Calculated properties

PET-OMat-S (machine-learned potential) gives an isolated sheet of SbAsN2 an energy of mixing from AsN and SbN as such sheets of -2.263 meV/atom.

PBE predicts that the (1 1 1) facet of In3La (space group Pm-3m) (5.4 Å slab) (remark: doubtful: it includes the strain energy of another functional's geometry) has a surface energy of 0.72 J/m2.